Crystal, Symmetry, System, Functional, Remark, Result
monoclinic TiMgO3, C2/m, "ε_biax = +4.5% in the (001) plane, all other strains zero", MACE-MPA-0+D3(BJ) (machine-learned potential), -, "energy relative to the unstrained cell 43.33 meV/atom; mean in-plane stress, positive in tension 12.59 GPa"
tetragonal Ga2InB2P5, I-4m2, (001) plane strained biaxially by -0.5%, PET-OMAD-S (machine-learned potential), -, "energy relative to the unstrained cell 0.480 meV/atom; mean in-plane stress, positive in tension -0.917 GPa"
tetragonal Pd3Pt3Fe2, P4mm, "ε_biax = +2.4% in the (001) plane, all other strains zero", PET-OMat-S (machine-learned potential), -, "energy relative to the unstrained cell 20.56 meV/atom; mean in-plane stress, positive in tension 8.858 GPa"
cubic SrHF, F-43m, "ε_biax = +1.5% in the (001) plane, all other strains zero", LAK, -, "energy relative to the unstrained cell 2.470 meV/atom; mean in-plane stress, positive in tension 1.920 GPa"
Ta3S5Te, -, "sheet, +1% biaxial strain in its plane", PET-OMat-S (machine-learned potential), -, "energy relative to the unstrained cell 2.053 meV/atom; mean in-plane stress, positive in tension 0.941 N/m"
orthorhombic Ni2CoSi6, Immm, "ε_biax = +1.5% in the (001) plane, all other strains zero", RPBE, doubtful: it includes the strain energy of another functional's geometry, energy relative to the unstrained cell -12.92 meV/atom
orthorhombic Ni3FeB2, Fmm2, (100) plane strained biaxially by +1.5%, PET-OMat-S (machine-learned potential), -, "energy relative to the unstrained cell 5.007 meV/atom; mean in-plane stress, positive in tension 5.926 GPa"
monoclinic NiCoB2, P21/m, -2.4% strain applied along the [001] axis, PBEsol, -, "energy relative to the unstrained cell 4.913 meV/atom; uniaxial stress, positive in tension -8.645 GPa"
rhombohedral ordered In1.5Al0.5O3, R3, "ε_biax = +1.6% in the (0001) plane, all other strains zero", LDA, doubtful, energy relative to the unstrained cell 8.249 meV/atom
tetragonal ordered In0.625Ga0.375N, P-4, "ε_biax = +1% in the (001) plane, all other strains zero", PET-OMAD-S (machine-learned potential), -, "energy relative to the unstrained cell 2.616 meV/atom; mean in-plane stress, positive in tension 3.011 GPa"
2H-WSSe, P63mc, (0001) plane strained biaxially by -1%, r2SCAN+D3(BJ), -, "energy relative to the unstrained cell 3.472 meV/atom; mean in-plane stress, positive in tension -2.862 GPa"
monoclinic ordered Mg0.5Zn0.5Cl2, C2/m, (100) plane strained biaxially by -1.6%, PBE+D3(BJ), -, "energy relative to the unstrained cell 3.305 meV/atom; mean in-plane stress, positive in tension -1.557 GPa"
tetragonal In4NP2Sb, P-4m2, under +2.25% shear between [001] and [100], PET-OMat-S (machine-learned potential), -, energy relative to the unstrained cell 1.212 meV/atom; shear stress 0.656 GPa
β-SrSi2, I41/amd, +3% biaxial strain in the (110) plane, PET-OMat-S (machine-learned potential), -, "energy relative to the unstrained cell 15.31 meV/atom; mean in-plane stress, positive in tension 3.477 GPa"
delafossite TaCuN2, R-3m, (0001) plane strained biaxially by -2.4%, MACE-MPA-0 (machine-learned potential), -, "energy relative to the unstrained cell 20.38 meV/atom; mean in-plane stress, positive in tension -10.81 GPa"
GaAlN2, P3m1, +1% uniaxial strain along [0001], revPBE+D3(BJ), -, "energy relative to the unstrained cell 1.121 meV/atom; uniaxial stress, positive in tension 3.444 GPa"
trigonal ordered W0.5Mo0.5Se1.5Te0.5, P3m1, "-4.5% uniaxial deformation along [1-100], cell otherwise fixed", PBE+D3(BJ), -, "energy relative to the unstrained cell 26.66 meV/atom; uniaxial stress, positive in tension -9.493 GPa"
tetragonal PdPtFe6, P4/mmm, under +3.6% shear between [100] and [001], PET-OMat-S (machine-learned potential), -, energy relative to the unstrained cell 3.670 meV/atom; shear stress 2.555 GPa
Hf4C3N, Cmmm, +1.5% uniaxial strain along [100], PET-OMAD-S (machine-learned potential), -, "energy relative to the unstrained cell 3.135 meV/atom; uniaxial stress, positive in tension 5.554 GPa"
monoclinic ordered Sc0.5In0.5N, C2/m, +1.6% strain applied along the [001] axis, PBE, -, "energy relative to the unstrained cell 2.334 meV/atom; uniaxial stress, positive in tension 3.882 GPa"
orthorhombic Ni3Co2Si10, Immm, +2.4% strain applied along the [010] axis, MACE-MPA-0 (machine-learned potential), -, "energy relative to the unstrained cell 2.590 meV/atom; uniaxial stress, positive in tension 2.646 GPa"
tetragonal ordered In0.5Ga0.5Te, I4/mcm, "+2.4% uniaxial deformation along [001], cell otherwise fixed", PBE, -, "energy relative to the unstrained cell 2.870 meV/atom; uniaxial stress, positive in tension 1.328 GPa"
hexagonal CdCsBr3, P63/mmc, "+2% uniaxial deformation along [11-20], cell otherwise fixed", PBE+D3(BJ), -, "energy relative to the unstrained cell 1.254 meV/atom; uniaxial stress, positive in tension 0.556 GPa"
Os2RbO6 beta-pyrochlore, -, +1.5% strain applied along the [001] axis, PET-MAD-S 1.6 (machine-learned potential), -, "energy relative to the unstrained cell 1.749 meV/atom; uniaxial stress, positive in tension 2.568 GPa"